Computed values

| crystal | case | method | remark | result |
|---|---|---|---|---|
| an isolated pair of neutral P and Hf atoms | lowest electronic state found | scalar-relativistic r²SCAN | - | gap from the lowest to the next electron configuration found with the atoms 0.25 Å apart 0.08 eV; gap from the lowest to the next electron configuration found with the atoms 0.35 Å apart 0.83 eV; gap from the lowest to the next electron configuration found with the atoms 0.5 Å apart 0.96 eV; gap from the lowest to the next electron configuration found with the atoms 0.7 Å apart 0.18 eV; gap from the lowest to the next electron configuration found with the atoms 0.9 Å apart 0.03 eV; gap from the lowest to the next electron configuration found with the atoms 1.1 Å apart 0.85 eV |
| La on the Zr sublattice at the 180° domain boundary on (100) in polar orthorhombic ZrO2 (Pca2_1, No. 29) | with the tetragonal pattern reversed and the polar layers in register, charge -1, defect at (0, 0, 0) of the non-polar parent's cell, one defect per 51 Å² of wall, wall moving with oxygen crossing the cation plane | LDA on r²SCAN+rVV10 geometries | not checked against measurements; uncorrected for its images' field, which can attract the wall | E_a for the wall step through the defect, easier direction 0.017 eV; harder-direction activation barrier for a domain-wall step across the defect 0.226 eV; overall migration barrier of the domain wall past the defect in the easier direction 0.462 eV; overall activation energy for the domain wall to cross the defect, harder direction 0.519 eV |
| clean Rh(111) | Si atom (bonded to 2 N and 2 C) of intact adsorbed SiMe2(NMe2)2, coverage 1.01 per nm² | r²SCAN ΔSCF on r²SCAN+rVV10 geometries | not checked against measurements; the hole is probably overscreened in this small cell | core-level Si 2p3/2 binding-energy shift (relative to Si bonded to 2 N and 2 C in gaseous SiMe2(NMe2)2, after adding the adsorbate-free surface's work function) 1.08 eV; final-state (screening) part of the Si 2p3/2 shift (relative to Si bonded to 2 N and 2 C in gaseous SiMe2(NMe2)2, after adding the adsorbate-free surface's work function) -1.88 eV |
| gas-phase reaction e + MoHCl3 → MoCl3 + H⁺ + 2e | - | CCSD(T)//ωB97X-D3(BJ) | not checked against measurements | thermochemical threshold at 0 K 16.00 eV |
| Ga2O3 (amorphous) | O atom (bonded to 3 Ga; 2.43 Å from the defect) at interstitial H (charge -1; as H on metal; nearest metals Ga at 1.7 Å, Ga at 1.8 Å, Ga at 2.6 Å, Ga at 3.2 Å and Ga at 3.4 Å) | r²SCAN | not checked against measurements; a learned potential made the glass; usually not the lowest form at this charge; without the cell's charged background, about 0.2 eV higher per unit of positive charge; with the core hole its sign may differ | initial-state chemical shift of the O 1s binding energy from its mean in the defect-free film -0.36 eV; initial-state O 1s core-level binding energy shift relative to the same atom in the defect-free structure -0.33 eV |
| SiBCN glass (H atomic fraction 8%, model stoichiometry Si28B24N54C8H10) | reaction B-N + NH3 → B-NH2 + H-N of one molecule with one B-N bond, at one 1.44 Å bond picked as typical, with the attacked B bonded to 2 N and 1 C, and the leaving N to 2 B and 1 Si at angles of 98° and 129° to the bond, at the transition state | r²SCAN+rVV10 | the glass is a bond-switching model; the attacked bond doesn't fully break | imaginary frequency (rest of the glass fixed) 1565 cm-1; separation between the B under attack and the departing N 1.62 Å; distance between the attacked B and the N of the molecule 1.53 Å; separation of the migrating hydrogen from the molecule-derived nitrogen 1.34 Å; distance between the leaving N and the transferred H 1.31 Å |
| third transition state in the aqueous cleavage of the Si-O bond of Si(OH)F2-OSiH3 (a cluster model of SiO2) by HO2⁻ (keeping its O-O bond) | 3 further explicit waters, etchant at 1 mol/L, associative path; at this point: 2 H transfers | ωB97M-V/SMD//B3LYP-D4 | - | Si–O(leaving group) Wiberg bond index 0.44; central Si atomic charge (IAO) 1.87 e; IAO atomic charge on the departing O atom -0.94 e |
| Ge solute at the Σ5(310)[001] STGB in bcc Mo | substituting on the most open Mo site, one solute atom per 0.78 nm² | r²SCAN | this method missed its lab check | ΔE_seg (bulk Mo substitutional reference, negative = exothermic segregation) -0.38 eV |